DFT (LDA) run on Al3GaMg2O8 (#160), substitutional phosphorus on the oxygen site (next to 3 Al and 1 Mg), 1 out of 32 (remark: doubtful: it includes the strain energy of another functional's geometry) finished: substitutional energy = 9.53 eV
DFT (LDA) run on SrW2O6 (C2/m), (010) surface, 8.8 Å film finished: computed minimum direct band gap = 1.710 eV
DFT-PBEsol run on Ba4Co3NiGa8 (Cm) finished: ΔHf = -0.35 eV atom⁻¹
PET-MAD-S 1.6 (machine-learned potential) run on La2Pd2Sn (P4/mbm), (100) surface, 11.7 Å film finished: E_surf = 1.19 J/m²
DFT-r2SCAN run on Nb4InTe4Se4 (F-43m), neutral Nb vacancy, 52-atom cell, from the pure elements (remark: doubtful: the cells may differ in a second way, such as a distortion that only some of them made, so their differences needn't come from the stated change) finished: E_form = 2.54 eV
DFT-PBEsol run on (001) Ti2CoSe4 surface (#12), 10.7 Å thick finished: E_surf = 1.34 J/m²
BEEF-vdW run on IrRu2Si3 (#123), neutral vacant iridium site, supercell of 24 atoms finished: electronic DOS in a window of about ±0.4 eV centered on the Fermi energy = 0.290 states/eV per atom
BEEF-vdW run on Sn4ZnPd3La2 (#21), substitutional silver on the palladium site (5-fold site), 1 out of 9 finished: electronic DOS in a window of about ±0.4 eV centered on the Fermi energy = 0.484 states/eV per atom
DFT-HSE06 run on AlGaN2 (#33) finished: computed minimum direct band gap = 4.411 eV
AM05 run on Co4Hf3Si4 (#71), neutral cobalt-on-hafnium antisite (6-fold site), vs. pure elements, 33 atoms/cell (remark: doubtful: it includes the strain energy of another functional's geometry) finished: E_form = 3.26 eV
optPBE-vdW run on Fr2NaAsBr6 (Fm-3m), neutral Fr vacancy, 40-atom cell, from the pure elements finished: E_form = 5.15 eV
SG4 run on (11-20) NiBaF6 surface (#166), 3.7 Å thick finished: conduction band minimum below the vacuum level = 6.43 eV
DFT (LDA) run on U2Pt2In (P42/mnm), (100) surface, 3.7 Å film finished: workfunction = 3.64 eV
DFT-PBEsol run on In3PAs2 (#156) finished: computed occupied-unoccupied gap = 0.000 eV
r2SCAN+rVV10 run on TaZr2Ba3O9 (#164), substitutional fluorine on the oxygen site (next to 2 Zr), 1 out of 18 finished: substitutional energy = 1.03 eV
DFT (LDA) run on Sn2BaTe3 (#15) (remark: doubtful) finished: hole effective mass (harmonic mean over directions) = 0.158 m_e